{"compound": "LaSeO3F(001) surface", "space_group": "P2_1/m", "system": "film thickness 13.4 Å", "method": "TASK", "E_vac − E_VBM [eV]": 5.39}